Sr₂TiMnO₆ (space group P4/mmm) (on the lattice of Ca2TiMnO6) was studied in LDA, where its theoretical energy band gap equals 0.00 eV.
GaAl₅N₆ (space group P31m) (+2% biaxial strain in the (11-20) plane, other dimensions held) was studied in mBJ, where its theoretical energy band gap equals 4.44 eV.